{"formula": "adsorbed layer of N atoms on Si/Ti-terminated Ti5Si3(0001)", "case": "supercell area of 1.44 nm²", "xc": "rev-vdW-DF2", "remark": "not checked against measurements", "E_f per adsorbate at 2.1 nm⁻² (average, referenced to N2(g)) [eV]": -4.36, "E_f per adsorbate at 4.2 nm⁻² (average, referenced to N2(g)) [eV]": -3.05}
{"formula": "Cp overlayer on the (100) face of rhodium", "case": "supercell area of 1.82 nm²", "xc": "rev-vdW-DF2", "remark": "not checked against measurements; a forced packing, past saturation", "mean reaction energy per adsorbate for forming the adlayer from CH4(g) and H2(g), at 3.9 nm⁻² [eV]": 4.19}
{"formula": "an adlayer of C2H5 on Al-terminated D023-ZrAl3(110)", "case": "1.47 nm² cell", "xc": "rev-vdW-DF2", "remark": "not checked against measurements; the surface itself rearranges; may be far too high, as forms that rebuild the surface were set aside", "mean reaction energy per adsorbate for forming the adlayer from CH4(g) and H2(g), at 7.5 nm⁻² [eV]": 1.32}
{"formula": "an adlayer of Cp on Ir(100)", "case": "1.19 nm² cell", "xc": "rev-vdW-DF2", "remark": "not checked against measurements; a forced packing, past saturation", "mean reaction energy per adsorbate for forming the adlayer from CH4(g) and H2(g), at 4.2 nm⁻² [eV]": 4.32}